Simulation summary

Ba2CrMoO6 in I4/mmm was studied in r2SCAN+U, where its Ba-projected ⟨ωph⟩ equals 121 1/cm, its Cr-projected ⟨ωph⟩ equals 285 1/cm, its Mo-projected ⟨ωph⟩ equals 260 1/cm and its O-projected ⟨ωph⟩ equals 402 1/cm.